Calculated properties

Calculations on Ag2 Ge1 S4 Sn1(010) in Pmn2_1 (top layer 2 S, then 2 Ag) with DFT-r2SCAN yield a vertical relaxation of surface sulfur (negative towards the centre of the slab) of 0.06 Å.
With DFT-r2SCAN, we obtain for the (001) surface of BaTi2O5 in Pnma (ending in O over Ba) a vertical relaxation of surface oxygen (negative towards the centre of the slab) of -0.24 Å.
Calculations on Cs(C2HO4)(C2H2O4)·2H2O(-121) in P-1 (top layer O, then O and H) with r²SCAN+rVV10 yield a vertical relaxation of surface oxygen (negative towards the centre of the slab) of -0.05 Å.
Calculations on Al4 Nb2 Sc1(101) in I4/mmm (top layer 2 Al, then Nb) with DFT-r2SCAN yield a vertical relaxation of surface aluminum (negative towards the centre of the slab) of -0.10 Å.
With DFT-r2SCAN, we obtain for the (100) surface plane of pekovite (SrSi2B2O8) (top layer O (out of 3 O), then 2 B, 2 O (out of 3 O), 2 O, Sr, 2 O, 2 Si, O, O, 2 Si, 2 O, Sr, 2 O and 3 O) a vertical relaxation of surface oxygen (negative towards the centre of the slab) of -0.13 Å.
Calculations on α-molybdenum diboride(10-10) (top layer half a plane of Mo, then B) with DFT-r2SCAN yield a vertical relaxation of surface molybdenum (negative towards the centre of the slab) of -0.35 Å.
Calculations on the (10-10) surface of Rh5B4 in P63/mmc (ending in half a plane of Rh over Rh3B4) with DFT-r2SCAN yield a vertical relaxation of surface rhodium (negative towards the centre of the slab) of -0.08 Å.
With DFT-r2SCAN, we obtain for Na1 P2 S6 Tb1(011) in P-1 (top layer S, then Na) a vertical relaxation of surface sulfur (negative towards the centre of the slab) of -0.13 Å.
Calculations on the (131) surface of Mg6SeS5 in C2/m (ending in Mg6SeS5 over Mg6SeS5) with DFT-r2SCAN yield a vertical relaxation of surface magnesium (negative towards the centre of the slab) of -0.12 Å, a vertical relaxation of surface sulfur (negative towards the centre of the slab) of 0.05 Å and a vertical relaxation of surface selenium (negative towards the centre of the slab) of 0.22 Å.
With DFT-r2SCAN, we obtain for the (01-12) surface of α-Ga2O3 in R-3c (ending in O over Ga) a vertical relaxation of surface oxygen (negative towards the centre of the slab) of -0.03 Å.
Calculations on Ca1 Lu2 O4(001) in Pnma (top layer O, then O and Ca) with DFT-r2SCAN yield a vertical relaxation of surface oxygen (negative towards the centre of the slab) of -0.16 Å.
With r²SCAN+rVV10, we obtain for Bi2 Pd2 Sr1(101) in P4/nmm (top layer Sr, then PdBi) a vertical relaxation of surface strontium (negative towards the centre of the slab) of -0.46 Å.
Calculations on the (010) surface of Ca2FeReO6 in P21/c (ending in half a plane of O over half a plane of O, Ca, O, FeRe, O, Ca, 2 O, 2 O and Ca) with DFT-r2SCAN yield a vertical relaxation of surface oxygen (negative towards the centre of the slab) of -0.17 Å.
Calculations on B2 C1 Rh2 Tb1(101) in I4/mmm (top layer half a plane of Tb, then Rh) with DFT-r2SCAN yield a vertical relaxation of surface terbium (negative towards the centre of the slab) of -0.42 Å.
With DFT-r2SCAN, we obtain for the (100) surface of ScTiFe4 in F-43m (ending in half a plane of Sc over 2 Fe) a vertical relaxation of surface scandium (negative towards the centre of the slab) of -0.06 Å.
With DFT-r2SCAN, we obtain for Au1 Er1 Ni4(110) in F-43m (top layer half a plane of Ni, then ErNi2Au) a vertical relaxation of surface nickel (negative towards the centre of the slab) of -0.19 Å.
With DFT-r2SCAN, we obtain for antimony oxychloride(001) in P2_1/c (top layer SbO, then Cl) a vertical relaxation of surface antimony (negative towards the centre of the slab) of 0.07 Å and a vertical relaxation of surface oxygen (negative towards the centre of the slab) of 0.12 Å.
With r²SCAN+rVV10, we obtain for P6 S18 Zn4(001) in C2/m (top layer 3 S, then 2 S) a vertical relaxation of surface sulfur (negative towards the centre of the slab) of 0.05 Å.
With r²SCAN+rVV10, we obtain for the (100) surface of Ba2ScInS5 in Cmc21 (ending in Ba2ScInS5 over Ba2ScInS5) a vertical relaxation of surface barium (negative towards the centre of the slab) of -0.06 Å, a vertical relaxation of surface scandium (negative towards the centre of the slab) of -0.66 Å and a vertical relaxation of surface indium (negative towards the centre of the slab) of -0.28 Å.
Calculations on hexagonal GST(10-10) in P-3m1 (top layer half a plane of Ge2Te, then SbTe2) with r²SCAN+rVV10 yield a vertical relaxation of surface tellurium (negative towards the centre of the slab) of 0.07 Å.
Calculations on B2 Ca1 O6 Sr2(20-1) in C2/m (top layer O, then B) with DFT-r2SCAN yield a vertical relaxation of surface oxygen (negative towards the centre of the slab) of -0.28 Å.
Calculations on antiperovskite La3AlC(110) (top layer half a plane of La, then LaAlC) with DFT-r2SCAN yield a vertical relaxation of surface lanthanum (negative towards the centre of the slab) of -0.52 Å.
Calculations on Cu1 F4 Na2(010) in P2_1/c (top layer F, then Na) with DFT-r2SCAN yield a vertical relaxation of surface fluorine (negative towards the centre of the slab) of -0.05 Å.
Calculations on the (100) surface of A15 V3As in Pm-3n (ending in half a plane of V over V2As) with DFT-r2SCAN yield a vertical relaxation of surface vanadium (negative towards the centre of the slab) of -0.14 Å.
Calculations on Al1 Au1 Y1(001) in Pnma (top layer Al, then Au) with DFT-r2SCAN yield a vertical relaxation of surface aluminum (negative towards the centre of the slab) of 0.00 Å.
Calculations on hexagonal lithium peroxide(10-12) in P6_3/mmc (top layer O, then Li) with DFT-r2SCAN yield a vertical relaxation of surface oxygen (negative towards the centre of the slab) of -0.17 Å.
Calculations on C1 Ru3 Zr1(111) in Pm-3m (top layer half a plane of C, then ZrRu3) with DFT-r2SCAN yield a vertical relaxation of surface carbon (negative towards the centre of the slab) of -0.16 Å.
With r²SCAN+rVV10, we obtain for the (111) surface of RbAg3Te2 in C2/m (ending in Ag over Te) a vertical relaxation of surface silver (negative towards the centre of the slab) of -0.53 Å.
Calculations on iron trialuminide(111) in P4_2/mnm (top layer half a plane of Al, then Al) with DFT-r2SCAN yield a vertical relaxation of surface aluminum (negative towards the centre of the slab) of -0.14 Å.
With DFT-r2SCAN, we obtain for In5 La1 Pd1(112) in P4/mmm (top layer 2 In, then LaPdIn) a vertical relaxation of surface indium (negative towards the centre of the slab) of 0.05 Å.
Calculations on the (110) surface of rock-salt LaSb in Fm-3m (ending in half a plane of LaSb over LaSb) with r²SCAN+rVV10 yield a vertical relaxation of surface lanthanum (negative towards the centre of the slab) of -0.23 Å and a vertical relaxation of surface antimony (negative towards the centre of the slab) of -0.05 Å.
Calculations on C3 Hf1 Zr2(10-1) in C2/m (top layer C3 Hf1 Zr2, then C3 Hf1 Zr2) with DFT-r2SCAN yield a vertical relaxation of surface carbon (negative towards the centre of the slab) of -0.02 Å, a vertical relaxation of surface zirconium (negative towards the centre of the slab) of -0.07 Å and a vertical relaxation of surface hafnium (negative towards the centre of the slab) of -0.11 Å.